According to r2SCAN+rVV10//rev-vdW-DF2, the MoO$_{2}$Cl$_{2}$/Mo(321) adsorption system (remark: the same calculation in rev-vdW-DF2 missed its lab check on binding energies; some starts fell apart, so it may be short-lived) has an adsorption free energy in the harmonic approximation at 200 °C and 10 Pa of -5.38 eV, an adsorption free energy in the harmonic approximation at 300 °C and 10 Pa of -5.09 eV and an adsorption free energy in the harmonic approximation at 400 °C and 10 Pa of -4.81 eV.